DFT results

Task: estimate the PBEsol ΔSCF on r²SCAN+rVV10 geometries result for a surface Ga atom (bonded to 5 O, and to O of the adsorbate; 1.8 Å below the adsorbate-free surface's top heavy atom) beside intact adsorbed HCOOH on hydroxylated β-Ga<sub>2</sub>O<sub>3</sub>(010) surface with 5.8 terminal and 5.8 bridging OH groups per nm² (surface coverage 0.73 nm⁻²) (remark: its lab check passed, but had no case like this; partly dissociated, with a bond stretched by over 18%; at best metastable, as a reacted form is lower).
Answer: binding energy offset of the gallium 2p3/2 photoemission peak from the substrate's own peak 0.20 eV